Computed values

Within r²SCAN with HSE06 band edges, Ce substituting for Zn in tetragonal Zn2SnSiAs4 (#82) (Wyckoff 2c, x = 0, y = 0.5, z = 0.25, in the chemical potential limit that most favors the defect) (remark: further charges may be stable) is found to have a charge-state +2 formation energy (EF at the VB maximum) of 1.96 eV, a charge-state +1 formation energy (EF at the VB maximum) of 1.83 eV, a charge-state 0 formation energy (EF at the VB maximum) of 3.10 eV, a charge-state -1 formation energy (EF at the VB maximum) of 4.28 eV, a charge-state -2 formation energy (EF at the VB maximum) of 6.01 eV and a charge-state -3 formation energy (EF at the VB maximum) of 7.62 eV.